BiGaO$_3$ (001) on a Si (110) substrate by r2SCAN+rVV10 → work of separation 1.64 J/m², shortest distance across 1.69 Å, interface dipole -0.182 eV
CdO (100) on a ferroelectric orthorhombic ZrO$_2$ (100) substrate by r2SCAN+rVV10 → work of separation 1.31 J/m², shortest distance across 2.10 Å, interface dipole -1.89 eV
Ru (10-10) on a Pb$_2$ZrTiO$_6$ (110) [perovskite (100)] substrate by r2SCAN+rVV10 → shortest distance across 2.10 Å, interface dipole 0.601 eV
F-43m CdSe(111)A on Immm CsO(010) by r2SCAN+rVV10 → work of separation 0.660 J/m², shortest distance across 2.29 Å, interface dipole 1.73 eV
F-43m ZnTe(110) on Cmcm CaPtO3(110) by r2SCAN+rVV10 → work of separation 1.35 J/m², shortest distance across 1.88 Å, interface dipole -0.949 eV
Be (0001)/La$_2$O$_3$ (0001) interface by r2SCAN+rVV10 → spacing 2.22 Å
Ir3Pt on amorphous Al2O3 by r2SCAN meta-GGA (remark: a learned potential made the glass; this method failed a lab check: effective work function on HfO₂) → effective work function 5.20 eV
SrTaN2 [R-3m] by r2SCAN meta-GGA → computed band gap 0.00 eV
NaCl (100) on a CdCN$_2$ (01-12) substrate by r2SCAN+rVV10 → work of separation 0.327 J/m², shortest distance across 2.56 Å, interface dipole -0.0179 eV
ZnS$_{1-x}$Te$_x$ (x = 0.5)/In$_x$Al$_{1-x}$P (x = 0.1875) grown on GaAs$_{0.71}$P$_{0.29}$(110) by HSE06 + spin-orbit coupling (remark: this method failed a lab check: barrier for electrons) → electron barrier from the first layer into the second -0.439 eV
Pt (111)/MoS$_2$ monolayer junction by r2SCAN+rVV10 → unrelaxed work of separation 1.10 J/m², spacing 2.39 Å, work function of the contact 5.85 eV, change of vacuum level on adding the sheet -0.760 eV
MgAl$_2$O$_4$ (110)/CoF$_2$ (100) junction by r2SCAN+rVV10 with HSE06 band edges → valence offset (film less substrate) 0.746 eV, conduction offset (film less substrate) 3.05 eV
Fm-3m Ir(100) on Fm-3m Ag(100) by r2SCAN+rVV10 → work of separation 3.15 J/m², shortest distance across 2.63 Å, contact potential 1.38 eV
CoSi$_2$ (111) on a ScAl$_3$N$_4$ (010) [wurtzite (11-20)] substrate by r2SCAN+rVV10 with HSE06 band edges (remark: this method failed a lab check: a barrier's change between two metals on one substrate) → electron barrier 1.87 eV, hole barrier 3.17 eV
Zr$_3$O (10-11) on a cubic ZnS (110) substrate by r2SCAN+rVV10 → shortest distance across 2.55 Å, interface dipole -1.36 eV
MoSi$_2$ (001) on a CaO (100) substrate by r2SCAN+rVV10 with HSE06 band edges (remark: this method failed a lab check: a barrier's change between two metals on one substrate) → electron barrier 1.99 eV, hole barrier 3.32 eV
InN (0001)A/cubic ZrO$_2$ (111) junction by r2SCAN+rVV10 with HSE06 band edges → valence offset (film less substrate) 1.56 eV, conduction offset (film less substrate) -2.75 eV
Pd$_3$B (001) on a cubic ZnS (110) substrate by r2SCAN+rVV10 → shortest distance across 1.85 Å, interface dipole 0.0406 eV
TiVWB6 [P-6m2] by r2SCAN meta-GGA → bulk modulus 288 GPa
a-SiO$_2$/a-HfO$_2$ (oxide layer: 75% In + 25% Y) by r2SCAN meta-GGA (remark: a learned potential made the glass) → threshold shift -0.338 V, added thickness 2.43 Å, energy per cation from its crystalline oxide 0.235 eV
NiSb$_2$ (010) on an InF$_3$ (01-12) substrate by r2SCAN+rVV10 → shortest distance across 2.13 Å, interface dipole -2.27 eV
ScLaSrSiO$_6$ [F-43m] by r2SCAN meta-GGA → volume 11.4 Å³/atom
Fm-3m ScSe(100) on Fm-3m KF(100), fit 2 by r2SCAN+rVV10 with HSE06 band edges (remark: this method failed a lab check: a barrier's change between two metals on one substrate) → electron barrier 0.974 eV, hole barrier 7.43 eV
CaF$_2$ (111) on a MgAl$_2$Se$_4$ (0001) substrate, fit 2 by r2SCAN+rVV10 → work of separation 0.199 J/m², shortest distance across 3.09 Å, interface dipole 0.126 eV
Zn$_2$BeP$_2$ [P1] by an optimally tuned hybrid with spin-orbit coupling → computed band gap 1.40 eV
In$_x$Ga$_{1-x}$As (x = 0.9375)/In$_x$Al$_{1-x}$P (x = 0.75) grown on In$_{0.75}$Al$_{0.25}$As(001) by HSE06 + spin-orbit coupling → electron barrier from the first layer into the second 0.786 eV, hole barrier from the first layer into the second 0.435 eV, computed first layer's gap 0.333 eV, computed second layer's gap 1.55 eV
monolayer ZrSe3 on Ga(010) by r2SCAN+rVV10 (remark: the sheet didn't stay whole) → unrelaxed work of separation 1.25 J/m², spacing 2.56 Å, work function of the contact 4.87 eV, change of vacuum level on adding the sheet 0.0906 eV
P21/m HfTe3(001) on P-3m1 BaMg2P2(0001) by r2SCAN+rVV10 → shortest distance across 2.95 Å, interface dipole 0.565 eV
Co$_2$FeAl (110) on a ZnAl$_2$O$_4$ (110) substrate by r2SCAN+rVV10 → shortest distance across 1.86 Å, interface dipole -0.192 eV
Al$_4$PtIrNi$_8$Ti$_2$ [Cmm2] by r2SCAN meta-GGA → shear modulus 47 GPa, Young's modulus 131 GPa
Ta$_7$C$_3$ [P6$_3$] by r2SCAN meta-GGA → shear modulus 100 GPa, Young's modulus 265 GPa
NaCl (100)/AlGaAs$_2$ (112) [zincblende (110)] junction, fit 3 by r2SCAN+rVV10 with HSE06 band edges → valence offset (film less substrate) -3.84 eV, conduction offset (film less substrate) 1.09 eV